DFT results

Co1 Ge3 Pd3 Zr2 in No. 38 was studied in GGA-PBEsol, where its near-Fermi-level density of states (DOS, window half-width ≈ 0.2 eV) equals 0.646 states/eV per atom.